Calculated properties

## orthorhombic K2S (Pnma, no. 62)
LDA results
calculated bandgap: 2.10 eV

## monoclinic As2PSb3Sc6 (C2/m, no. 12)
OFR2 results
electronic density of states near the Fermi level (within about 0.4 eV): 0.211 states/eV per atom

## Ba2SrRuO6 (I4/m), -1% biaxial strain in the (001) plane
PBEsol+DMFT results
remark: not the ground state
max. long-lived d moment (PM state): 1.433 μ_B
max. instantaneous d moment: 2.091 μ_B
quasiparticle mass enhancement factor m*/m_b: 2.273

## cubic CTi2
HSE06 results
remark: doubtful: it includes the strain energy of another functional's geometry
ΔE_f: -0.79 eV per atom

## monoclinic Ba2O5Y2 (C2/m, no. 12), -1.5% uniaxial strain along [100]
BEEF-vdW results
V/N: 17.8 A^3/atom

## orthorhombic Cl4CsKLi2 (Cmmm, no. 65)
r2SCAN results
remark: doubtful
hole eff. mass (directional harmonic avg.): 1.529 m₀

## cubic Cl6Fr2KY (Fm-3m, no. 225)
r2SCAN+SOC results
V/N: 35.4 A^3/atom

## CdYZn4 (P6/mmm)
AM05 results
ΔE_f: -0.25 eV per atom

## cubic HfMo2Zr (Fm-3m, no. 225)
PBEsol results
remark: doubtful
total EPC strength λ: 2.228
electronic mean free path at room temperature: 1.558 nm

## trigonal BBaBrO3Pb (P3, no. 143)
LDA results
remark: doubtful
hole eff. mass (directional harmonic avg.): 1.876 m₀

## Pt4Au (I4/m)
HSE06 results
remark: doubtful: it relaxed to a cell whose proportions differ from the given one's by over 8%
electronic density of states near the Fermi level (within about 0.4 eV): 0.632 states/eV per atom

## Ni2AuIn (P4/mmm)
optB88-vdW results
remark: doubtful
average electron speed at the Fermi level: 3.710 10⁵ m/s

## monoclinic AlGe2O7Sc (C2, no. 5)
TASK results
calculated bandgap: 6.01 eV

## monoclinic AsBe2P3Sn2 (C2, no. 5), +2.4% biaxial strain in the (001) plane
HSE06 results
calculated minimum direct energy gap: 1.616 eV

## Heusler Co2FeGe (Fm-3m, no. 225), +1.6% uniaxial strain along [111]
PBEsol results
remark: without LO-TO splitting
highest optical phonon frequency at Γ: 255 cm-1

## L12 NiPt3 (Pm-3m, no. 221)
HSE06 results
remark: doubtful
V/N: 14.4 A^3/atom